| crystal | symmetry | functional | remark | result |
|---|---|---|---|---|
| Mo2WSTe4Se | No. 8 | BEEF-vdW | - | harmonic mean of the directional hole effective masses 1.701 m0; mixing energy relative to WMo2SSe5 and WMo2STe5 in the Cm structure 5.085 meV/atom |
| AlInB2N4 | No. 6 | vdW-DF-cx | - | harmonic mean of the directional hole effective masses 0.680 m0 |
| GeSbS3 | No. 148 | LDA | doubtful: the gap is so narrow that the bands may be inverted | harmonic mean of the directional hole effective masses 0.305 m0 |
| Zn3HgS2Se2 | No. 156 | PBEsol | - | harmonic mean of the directional hole effective masses 0.244 m0; Voigt–Reuss–Hill shear modulus 25.39 GPa; isotropic Young's modulus in the Voigt–Reuss–Hill (VRH) scheme 67.52 GPa; c11 98.97 GPa; c12 50.56 GPa |
| CdZn3Te2Se2 | Amm2 | r2SCAN | - | harmonic mean of the directional hole effective masses 0.264 m0; highest Gamma-point phonon wavenumber of the calculated cell 190.5 1/cm |
| AlGaScN3 | No. 156 | TM | - | harmonic mean of the directional hole effective masses 0.663 m0 |
| AlPSSe3 | No. 1 | LDA | doubtful | harmonic mean of the directional hole effective masses 0.818 m0 |
| AuAgBaSe2 | No. 67 | r2SCAN+SOC | - | harmonic mean of the directional hole effective masses 0.352 m0 |